DFT (r2SCAN) run on AuAlF4 in Cmmm finished: mean electron mass = 0.81 m_e
DFT-PBE run on Ge3Si3N8 in R3, +1.2% biaxial strain in the (10-10) plane finished: mean electron mass = 0.32 m_e
PW91+U run on Rb4Pd3Ni3S8 in C2 finished: mean electron mass = 0.89 m_e
DFT-PBE run on YTaO4 in P-4m2, at 1.5 GPa (remark: doubtful) finished: mean electron mass = 0.67 m_e
DFT-PBE run on LiNbO3-type ZnGeO3, +2% biaxial strain in the (10-10) plane, other dimensions held finished: mean electron mass = 0.18 m_e
DFT-PBE run on SrCaZr2O6 in P4/mmm finished: mean electron mass = 0.52 m_e
optB88-vdW run on Na2MoO4 in Cmcm (remark: doubtful) finished: mean electron mass = 5.02 m_e
DFT-PBE run on Al2SeS in Pmn21 (remark: doubtful) finished: mean electron mass = 1.46 m_e
DFT-PBE run on Li2HfWO6 in C2, +1.6% uniaxial strain along [001] (remark: doubtful) finished: mean electron mass = 4.28 m_e
DFT-PBEsol run on α-TeO2 in P41212, +3% biaxial strain in the (100) plane finished: mean electron mass = 0.90 m_e
DFT-PBE run on Ta2O5 in Cmmm, -1.5% biaxial strain in the (010) plane (remark: doubtful) finished: mean electron mass = 0.40 m_e
GFN1-xTB (tight binding) run on rutile (TiO2), +3% shear strain between [001] and [100] finished: mean electron mass = 1.15 m_e; vs experimental value: unstrained TiO2 (anatase, I41/amd): electron mass = 1 m_e (single crystal)